Simulation summary

Si(CH2CH2CF3)(CH3)2-OSiH3 (a model compound for silanized oxides or low-k films) undergoing Si–O cleavage by HF2⁻ in aqueous medium, 3 additional explicit water molecules, 1 M etchant, associative mechanism by ωB97M-V/SMD//B3LYP-D4 (remark: this method missed its lab check) → effective activation Gibbs energy at 25 °C (maximum rise above the lowest preceding minimum, reactants included) 84.4 kJ mol⁻¹, log10 of the reaction rate per bond in 1/s from the Eyring equation at 25 °C with 1 M etchant -2.0, log_10 of the second-order transition-state theory rate constant per bond in M⁻¹ s⁻¹ (25 °C, dilute limit) -2.0
HF2⁻-mediated Ti–O bond scission in the TiO2 model cluster Ti(OH)3-OTi(OH)3 in water, 4 additional explicit H₂O, etchant at 1 mol L⁻¹, path starting with binding of the new group at the metal center by PBE0-D3(BJ)/SMD//B3LYP-D4 (remark: this method missed its lab check; the metal has fewer neighbors than in many solids, so may react far more easily than its film; the metal may hold too few waters; ωB97M-V's barriers on metals are below measured ones; forms with a further bridge, which can be much lower, were left out) → effective activation Gibbs energy at 25 °C (maximum rise above the lowest preceding minimum, reactants included) 48.4 kJ mol⁻¹, log10 of the reaction rate per bond in 1/s from the Eyring equation at 25 °C with 1 M etchant 4.3
the aqueous cleavage of the Si-N bond of Si(NH2)3-NH2 (a cluster model of silicon nitride) by H3PO4, 2 further explicit waters, etchant at 1 mol/L, an alternative to the lowest path found, associative path by PBE0-D3(BJ)/SMD//B3LYP-D4 (remark: this method missed its lab check; ωB97M-V's Si-N barriers are far below those from measured etch rates) → effective activation Gibbs energy at 25 °C (maximum rise above the lowest preceding minimum, reactants included) 54.0 kJ mol⁻¹
the aqueous cleavage of the Si-C bond of Si(OH)-CH2 at a corner of the cage Si4(CH2)6, whose other corners bear H (a cluster model of SiC) by acid hydrolysis with H3O⁺, 3 further explicit waters, etchant at 1 mol/L, dissociative path by PBE0-D3(BJ)/SMD//B3LYP-D4 (remark: this method missed its lab check; probably too high, as the hydronium must stay beside the bond) → effective activation Gibbs energy at 25 °C (maximum rise above the lowest preceding minimum, reactants included) 150.7 kJ mol⁻¹, log10 of the reaction rate per bond in 1/s from the Eyring equation at 25 °C with 1 M etchant -13.6
H3PO4-promoted aqueous-phase hydrolysis of the Si-O linkage in the SiF3-OSiF3 cluster representing SiO2, 3 additional explicit water molecules, 1 M etchant, associative mechanism by PBE0-D3(BJ)/SMD//B3LYP-D4 (remark: this method missed its lab check) → effective activation Gibbs energy at 25 °C (maximum rise above the lowest preceding minimum, reactants included) 38.1 kJ mol⁻¹, log10 of the reaction rate per bond in 1/s from the Eyring equation at 25 °C with 1 M etchant 6.1
the aqueous cleavage of the Si-H bond of Si(OSiH3)2(SiH3)-H (a cluster model of silicon's native oxide) by acid hydrolysis with H3O⁺, 3 further explicit waters, etchant at 1 mol/L, direct path with no adduct by r²SCAN-D4/SMD//B3LYP-D4 (remark: this method missed its lab check; probably too high, as the hydronium must stay beside the bond) → effective activation Gibbs energy at 25 °C (maximum rise above the lowest preceding minimum, reactants included) 105.0 kJ mol⁻¹, log10 of the reaction rate per bond in 1/s from the Eyring equation at 25 °C with 1 M etchant -5.6
Si-H bond cleavage in SiH(GeH3)(OH)-H (a cluster model of SiGe) by F⁻ in aqueous solution, 3 additional explicit water molecules, 1 M etchant, associative mechanism by ωB97M-V/SMD//B3LYP-D4 (remark: this method missed its lab check; rough, as its top isn't a saddle) → effective activation Gibbs energy at 25 °C (maximum rise above the lowest preceding minimum, reactants included) 82.1 kJ mol⁻¹, log10 of the reaction rate per bond in 1/s from the Eyring equation at 25 °C with 1 M etchant -1.6, log_10 of the second-order transition-state theory rate constant per bond in M⁻¹ s⁻¹ (25 °C, dilute limit) -1.6
aqueous cleavage of the Si-Si bond of SiH2(NH2)-SiH3 (a cluster model of silicon-rich nitride) by F⁻, 3 additional explicit water molecules, 1 M etchant, associative mechanism by ωB97M-V/SMD//B3LYP-D4 (remark: this method missed its lab check) → effective activation Gibbs energy at 25 °C (maximum rise above the lowest preceding minimum, reactants included) 66.8 kJ mol⁻¹, log10 of the reaction rate per bond in 1/s from the Eyring equation at 25 °C with 1 M etchant 1.1, log_10 of the second-order transition-state theory rate constant per bond in M⁻¹ s⁻¹ (25 °C, dilute limit) 1.1
aqueous etching reaction in which HF acts with H3PO4 to split the Si–N bond of Si(NHSiH3)(NH2)2-NH2 (a model cluster for Si3N4), with 3 extra waters treated explicitly, 1 mol L⁻¹ preassembled etchant, via an associative path other than the lowest path identified by r²SCAN-D4/SMD//B3LYP-D4 (remark: this method missed its lab check; ωB97M-V's Si-N barriers are far below those from measured etch rates) → effective activation Gibbs energy at 25 °C (maximum rise above the lowest preceding minimum, reactants included) 70.2 kJ mol⁻¹
oxidation of the Ge–Te bond in the GeTe cluster model GeH2(OH)-TeGeH3 by H2O2 in aqueous solution, 3 further explicit waters, etchant at 1 mol/L, a second alternative to the lowest path found, multistep oxidation by ωB97M-V/C-PCM//B3LYP-D4 (remark: this method missed its lab check) → effective activation Gibbs energy at 25 °C (maximum rise above the lowest preceding minimum, reactants included) 123.1 kJ mol⁻¹
H3PO4 attack on a GeH(SiH3)2-OH cluster representing SiGe with Ge–O bond rupture in aqueous medium, associative alternative to the lowest reaction path identified, at 1 M etchant with 3 more explicit waters by ωB97M-V/SMD//B3LYP-D4 (remark: this method missed its lab check) → effective activation Gibbs energy at 25 °C (maximum rise above the lowest preceding minimum, reactants included) 51.7 kJ mol⁻¹
Sn-O bond breaking in Sn(OH)3-OIn(OH)2(H2O) by aqueous H3PO4, as a cluster model of an oxide of In, Ga, Zn or Sn (IGZO, ITO and the like), 3 additional explicit H₂O, etchant at 1 mol L⁻¹, path starting with binding of the new group at the metal center by LC-ωPBE-D3(BJ)/SMD//B3LYP-D4 (remark: this method missed its lab check; the metal has fewer neighbors than in many solids, so may react far more easily than its film; the metal may hold too few waters; ωB97M-V's barriers on metals are below measured ones; forms with a further bridge, which can be much lower, were left out) → activation free energy at 25 °C (largest rise from the reactants or any earlier minimum, on or off the pathway) 62.5 kJ mol⁻¹, log10 of the reaction rate per bond in 1/s from the Eyring equation at 25 °C with 1 M etchant 1.9